DFT results

ScHfPt4Si2 (Amm2, no. 38) by PBEsol => compression modulus 209 GPa
Y2Sb (P4/nmm, no. 129) by PBEsol => compression modulus 67 GPa